DFT results

m-HfO₂, nitrogen-titanium pair (N_O–Ti_Hf), charge 0, spin 1/2, on the O site with 3 Hf at a mean 2.08 Å, about C1 symmetry, nucleus: O with 1 Ti at 1.87 Å and 2 Hf at 2.12 to 2.19 Å, 2.65 Å from the atom with the most spin by r2SCAN on HSE06 geometries (remark: this charge is never the stable one) => quadrupole coupling eQVzz/h of ¹⁷O -1.31 MHz, net spin on the atom (in its Voronoi cell) 0.064 electrons